1. V2O5 (I4/mmm): RPBE density of electronic states g(E) within roughly 0.2 eV on either side of the Fermi level 0.290 states/eV per atom